Computed values

- gaseous NbBr, name: niobium monobromide: binary-encounter-Bethe (BEB) theory on Hartree-Fock orbitals with an ωB97M-V threshold (remark: not checked against measurements; Hartree-Fock's electronic state may differ from DFT's) electron-impact ionization rate constant (Maxwellian EEDF, T_e = 2 eV) 9.7e-16 m³/s, electron-impact ionization rate constant (Maxwellian EEDF, T_e = 3 eV) 5.5e-15 m³/s, electron-impact ionization rate constant (Maxwellian EEDF, T_e = 5 eV) 2.6e-14 m³/s, electron-impact ionization rate constant (Maxwellian EEDF, T_e = 10 eV) 9.9e-14 m³/s